First-principles data

C$_6$H$_{10}$Br$_2$N$_2$Pt in No. 14 (at 4 GPa) was studied in r2SCAN+D3(BJ) (remark: doubtful: the cell isn't fully relaxed), where its hole mass (harmonic mean over directions) equals 2.068 m_e.
AsBMgO$_5$ in No. 152 was studied in r²SCAN (remark: doubtful), where its hole mass (harmonic mean over directions) equals 1.822 m_e.
Within GGA-PBEsol, Cd2Zn4S5Se in P3m1 is found to have a hole mass (harmonic mean over directions) of 0.387 m_e.
Within optB88-vdW, C18H12N4 in P-1 (remark: doubtful) is found to have a hole mass (harmonic mean over directions) of 0.783 m_e.
Within SCAN+rVV10, C$_6$H$_4$N$_2$O$_4$ in No. 14 (at 1.5 GPa) (remark: doubtful) is found to have a hole mass (harmonic mean over directions) of 3.799 m_e.
Within GGA-PBEsol, indium aluminum phosphide (InAl$_6$P$_7$) in No. 160 (+2% uniaxial strain along [11-20]) is found to have a hole mass (harmonic mean over directions) of 0.386 m_e, an energy relative to the unstrained cell of 2.946 meV/atom and a uniaxial stress, positive in tension of 2.235 GPa.
Within GGA-PBEsol, cesium aluminum selenide (CsAlSe$_2$) in No. 15 is found to have a hole mass (harmonic mean over directions) of 1.345 m_e, a shear modulus (Hill average) of 7.42 GPa, a Young's modulus (Hill average) of 19.02 GPa, a Poisson's ratio (Hill average) of 0.282 and a longitudinal speed of sound in a polycrystal of 2.483 km/s.
Within vdW-DF-cx, C6H12 in P21/c (at 3 GPa) (remark: doubtful) is found to have a hole mass (harmonic mean over directions) of 2.086 m_e.
cesium lithium zirconium fluoride (CsLiZrF$_6$) in No. 149 (+3% biaxial strain in the (0001) plane, other dimensions held) was studied in SG4, where its hole mass (harmonic mean over directions) equals 3.557 m_e.
C$_5$H$_{12}$Cl$_2$N$_4$OZn in No. 2 (at 6 GPa) was studied in LDA (remark: doubtful), where its hole mass (harmonic mean over directions) equals 3.607 m_e.
Within GGA-PBEsol, strontium scandium oxide (Sr$_2$Sc$_2$O$_5$) in No. 123 (-3% uniaxial strain along [100], other dimensions held) (remark: doubtful) is found to have a hole mass (harmonic mean over directions) of 1.115 m_e.
Within GGA-PBEsol, sodium monouranate (Na$_2$UO$_4$) in No. 55 (+4.5% shear strain between [010] and [100]) is found to have a hole mass (harmonic mean over directions) of 3.479 m_e, an energy relative to the unstrained cell of 2.409 meV/atom and a shear stress of 1.237 GPa.